Simulation summary

Task: estimate the RPBE result for C2H2 adsorbed on bare NiAl(110) (coverage 1.08 per nm², intact) (remark: the same calculation in r2SCAN+rVV10 missed its lab check).
Answer: adsorbate binding energy E_b (more negative = stronger binding) -1.55 eV

Q: What does LAK on r2SCAN geometries give for a Zn atom (bonded to 3 O; 2.91 Å from the defect) at interstitial H (charge -1; as a hydroxyl; nearest metals Zn at 2.4 Å, Zn at 2.5 Å, Ga at 2.8 Å, Ga at 2.9 Å and Zn at 2.9 Å) in amorphous mixed oxide of indium, gallium and zinc in the atomic proportions 1:3:6 (remark: such values missed their lab check; a learned potential made the glass; it may ionize in a larger cell; metals trap two of the electrons, and in HSE06 such forms are almost never as stable as charge +1)?
A: The ⁶⁷Zn quadrupole coupling C_Q (eQV_zz/h) is 50.8 MHz.

Task: estimate the PBE0-D3(BJ)//ωB97X-D3(BJ) result for gaseous VO(OH) (name: hydroxooxovanadium) (remark: the singlet is spin-contaminated, so the true gap is probably about twice this).
Answer: triplet-to-singlet electronic energy change 0.33 eV

Q: What does scalar-relativistic r2SCAN give for an isolated Ba⁰–Tl⁰ atom pair (lowest electronic state found, head-on collision, vs. center-of-mass energy) (remark: not checked against measurements)?
A: The classical turning point at 300 eV is 1.053 Å, the classical turning point at 1000 eV is 0.790 Å and the classical turning point at 3000 eV is 0.580 Å.

Q: What does HSE06 hybrid DFT give for an interstitial O atom paired with an interstitial O atom in 4H-carborundum (4H polytype, charge +1, spin 1/2, about Cs symmetry, nucleus: O with 1 C at 1.39 Å and 2 Si at 1.70 to 1.71 Å, part of the defect, 1.39 Å from the atom with the most spin) (remark: this charge is never the stable one)?
A: The p-projected spin magnetization within the atom's PAW sphere is 0.013 electrons.

Q: What does r2SCAN meta-GGA give for the Σ33 (714)[11-2] symmetric tilt grain boundary in fcc Ir?
A: The largest cavity radius, center to nearest nucleus is 2.29 Å.

Task: estimate the r2SCAN on HSE06 geometries result for a Zr vacancy in ZrSiO₄ (zirconium(IV) silicate) (No. 141) (charge +1, spin 1/2, about C1 symmetry, nucleus: O with 1 Si at 1.60 Å and 2 Zr at 2.15 to 2.30 Å, 2.76 Å from the atom with the most spin) (remark: the state is in doubt).
Answer: nuclear quadrupole coupling constant of ¹⁷O -2.47 MHz and Voronoi atomic spin population ρ 0.031 electrons

Q: What does HSE06 hybrid DFT give for an O vacancy paired with an O vacancy in wurtzite zinc monoxide (No. 186) (lowest-energy configuration for each charge state) (remark: the pair may not be bound; not checked against measurements)?
A: The change in defect formation energy at -1.5% volumetric strain under hydrostatic deformation, charge state 0 is -218 meV, the change in defect formation energy at +1.5% volumetric strain under hydrostatic deformation, charge state 0 is 184 meV, the formation enthalpy change of the defect in charge state 0 with -2% equibiaxial strain in the (001) plane is -386 meV, the change in defect formation energy at -1% strain under uniaxial stress along [100] for charge state 0, most favorable orientation is -50 meV and the change in defect formation energy at +1% strain under uniaxial stress along [100] for charge state 0, most favorable orientation is 44 meV.

Q: What does rev-vdW-DF2 give for the reaction SiH3SiH2* → SiH3* + SiH2* on Sc/Si-terminated ScSi(010) (axes c < a < b) (remark: this method missed its lab check)?
A: The activation energy from the adsorbed reactant is 0.67 eV.

Task: estimate the r2SCAN+rVV10//rev-vdW-DF2 result for the reaction Co(CO)3(NO)(g) + 9/4 SiH3Cl(g) → CoSi2(s) + 1/4 SiCl2(g) + 3 CO(g) + 7/4 HCl(g) + NH3(g) + H2O(g) (remark: this method missed its lab check, putting depositions too far uphill).
Answer: ZPE-uncorrected reaction energy (electronic energies only) -0.67 eV, ΔG at 200 °C with each gas at 1 bar -2.75 eV, ΔG at 300 °C with each gas at 1 bar -3.22 eV and ΔG at 400 °C with each gas at 1 bar -3.69 eV

Task: estimate the RPBE on r2SCAN geometries result for Ni incorporated on the Ta sublattice in Ta₂C (ditantalum carbide) (No. 164) (remark: not checked against measurements).
Answer: dissolution energy of Ni with elemental bulk Ni and Ta as reference states 2.68 eV

Q: What does HSE06 ΔSCF on r2SCAN+rVV10 geometries give for an O atom (in C5H7O2; bonded to C, and to Ga of the surface; one of 2 alike) of reacted acetylacetone (enol) (split into C5H7O2 (on Ga) and H (on O)) on bare β-Ga2O3(010) (coverage 0.73 per nm²) (remark: its lab check passed, but had no case like this; the surface is metastable, as it has a lower form; other products may be lower)?
A: The O 1s core ionization energy (relative to the vacuum level of the surface with no adsorbate, calibrated using one experimental peak) is 538.28 eV and the O 1s chemical shift referenced to the substrate's own O 1s line is 1.99 eV.

Q: What does optB86b-vdW give for a vertical heterostructure of one PtSe₂ monolayer on one polar α-In₂Se₃-type Ga₂Se₃ monolayer (commensurate 1×1 on 1×1 cell with the polar layer strained, its dipole moment away from PtSe₂, contact on its octahedrally coordinated side) (remark: not checked against measurements)?
A: The vacuum-aligned VBM (upper-side vacuum) is -5.680 eV and the E_C − E_vac,top is -5.063 eV.

Q: What does r2SCAN+rVV10 give for tetragonal (P4mm) BaTiO₃(001) sandwiched between RuO₂-terminated SrRuO₃(001) electrodes under short-circuit conditions (17 cation planes thick, ending in BaO, cubic perovskite SrRuO3 strained to fit the film, abrupt single-domain model, with Sr in place of all the outermost cations at its top interface, polarized away from the top interface, planes counted from the interface that the polarization points away from) (remark: not checked against measurements)?
A: The plane-resolved DOS at E = E_F in cation plane no. 1 is 0.034 per eV per cation, the plane-resolved DOS at E = E_F in cation plane no. 2 is 0.038 per eV per cation, the plane-resolved DOS at E = E_F in cation plane no. 3 is 0.0013 per eV per cation, the plane-resolved DOS at E = E_F in cation plane no. 4 is 0.0017 per eV per cation, the plane-resolved DOS at E = E_F in cation plane no. 5 is 3.2e-05 per eV per cation and the plane-resolved DOS at E = E_F in cation plane no. 6 is 9.4e-05 per eV per cation.

Task: estimate the DFT (PBEsol) result for the band of the Si-H stretch of SiH bonded to three Si (3 modes per cell) at the reacting site after the step SiH2Cl2(g) → SiHCl2* + H* (at two neighbouring top atoms (bare Si and bare Si)) on (111)-oriented silicon with hydrogen surface termination outside the reaction site (simulation cell of 1.2 nm²) (remark: the product may have lower forms).
Answer: intensity-weighted ⟨ν̃_harm⟩ 2107 cm⁻¹

Q: What does PBEsol ΔSCF on HSE06 geometries give for an Al atom (bonded to 1 H at 1.68 Å and 4 O at 1.79 to 1.96 Å; bonded to the added H; 1.6 Å into the amorphous Al2O3 from the interface) at interstitial H (charge -1; 2.2 Å into the amorphous Al2O3 from the interface) in a stack of amorphous Al2O3 on amorphous SiO2 (remark: atoms' shifts narrowly missed their lab check; one small model of the interface; includes a wider rearrangement of the stack; the frozen core made Al's shifts 12% off in test molecules)?
A: The ΔBE (Al 2p, same atom, with defect minus without) is -0.78 eV, the initial-state component of the Al 2p CLS vs. the same atom in the defect-free cell is -0.54 eV and the contribution of final-state screening to the aluminum 2p XPS shift compared with the same atom without the defect is -0.24 eV.

Task: estimate the r2SCAN+rVV10 result for an inhibitor layer of butanethiol (bound by BuSH → C4H9S* + ½ H2) on bare molybdenum(110) (supercell area of 1.54 nm²) (remark: this method missed its lab check on layers' densities and losses).
Answer: saturation coverage, until sites run out or further molecules gain over 2.0 eV less than the first 5.9 molecules per nm²

Task: estimate the RPBE result for Pt₅AgSi (No. 123).
Answer: a-axis lattice constant 3.9879 Å and lattice constant c 7.1805 Å

Q: What does ωB97M-V//ωB97X-D3(BJ) give for the dissociation of InBr₃⁻ into InBr₂ and Br⁻ in the gas phase (remark: not checked against measurements)?
A: The 0 K dissociation energy is 2.30 eV.

Task: estimate the a collision-limit estimate on CCSD(T)//PBE0-D3(BJ) result for the gas-phase reaction GeCl3(OtBu) → GeCl2(OtBu) + Cl (remark: not checked against measurements).
Answer: common logarithm of an upper bound on the high-pressure-limit rate constant in s⁻¹ at 200 °C -24.5, common logarithm of an upper bound on the high-pressure-limit rate constant in s⁻¹ at 300 °C -17.2 and common logarithm of an upper bound on the high-pressure-limit rate constant in s⁻¹ at 400 °C -12.1

Q: What does HSE06 hybrid DFT give for an O vacancy (charge +1; the missing O was bonded to 1 In and 3 Zn; nearest metals In at 2.2 Å, Zn at 2.4 Å, Zn at 2.5 Å, Zn at 2.6 Å and Zn at 3.3 Å) in amorphous In-Zn oxide (In:Zn = 1:2) (remark: not checked against measurements; a learned potential made the glass; the structure isn't a minimum in HSE06; it may ionize in a larger cell)?
A: The E_q − ½(E_(q−1) + E_(q+1)) (> 0: charge state q never stable) is 0.87 eV.

Q: What does DFT (PBEsol) give for Pt_Al-V_Al pair in PtAl (No. 198) (remark: the same calculation in r2SCAN missed its lab check on diffusion in compounds)?
A: The effective energy of formation of the defect at 300 °C, stoichiometric crystal is 3.09 eV.

Task: estimate the PBE0-D3(BJ)//ωB97X-D3(BJ) result for the gas-phase dissociative ionization e⁻ + AuMe(NH3) → Au(NH3) + CH3⁺ + 2 e⁻ (remark: not checked against measurements).
Answer: thermochemical onset at 0 K 13.28 eV

Q: What does HSE06 ΔSCF on r2SCAN geometries give for Si on Ga's site next to interstitial F in wurtzite GaN (P63mc) (charge 0, atom: Si with 1 F at 1.79 Å and 4 N at 1.83 to 1.85 Å, part of the defect) (remark: such values missed their lab check; the frozen core may make Si's shifts 10 to 20% too large)?
A: The Si 2p binding energy minus that of silicon substituting for gallium in charge state +1 is -0.17 eV.